[r²SCAN] NaRbBi₂Se₄ (space group C2, #5) (remark: without LO-TO splitting): highest-frequency Γ mode without LO–TO splitting = 180 1/cm
[r²SCAN+D3(BJ)] RbCa₂Cl₅ (space group Immm, #71), at 1.5 GPa: lowest zone-center optical phonon frequency (negative if imaginary) = 62.27 1/cm, one-third of the trace of the high-frequency dielectric tensor = 2.855, n∞ (orientational average) = 1.690